crystal & system & functional & DOS within ~0.4 eV of EF [states/eV per atom] \\
\hline
AlNb4C3 MAX phase & Li substitutional on Al, Li doping level: 25% & r2SCAN+SOC & 0.314 \\